First-principles data

crystal & case & method & remark & result \\
\hline
Cl-terminated Ge(001)-(2×1) & neutral S atom on Ge's site, 1.28 nm² simulation cell & r²SCAN+rVV10 & - & average S–host bond length for S in the second atomic layer 2.38 Å; d̄(S–host), fourth layer, under-row site 2.50 Å; average S–host bond length for S in the sixth atomic layer 2.52 Å; mean S–host bond length at a layer-9 site 2.53 Å; mean sulfur–host bond length in the top atomic layer without the Cl on that site 2.40 Å \\
−3.0% biaxially strained Si(001)-2×1 with H termination & neutral S atom on Si's site, computational cell spanning 2.22 nm^2 & r²SCAN+rVV10 & a carrier lies partly on the slab's underside; includes a rearrangement of the surface & mean length of the S atom's bonds to the host (in the top atomic layer) 2.29 Å; mean length of the S atom's bonds to the host (in the second atomic layer) 2.25 Å; mean length of the S atom's bonds to the host (in the third atomic layer (under a dimer row)) 2.25 Å \\